Computed values

When the step NH3* + Br* → NH2* + HBr* on the Al-terminated γ-TiAl(110) surface is calculated with harmonic transition-state theory on optB88-vdW//rev-vdW-DF2 (remark: the same calculation in rev-vdW-DF2 missed its lab check on barriers), the log10 of the backward rate constant in s⁻¹ (300 °C, per site at unit coverages) is 8.3.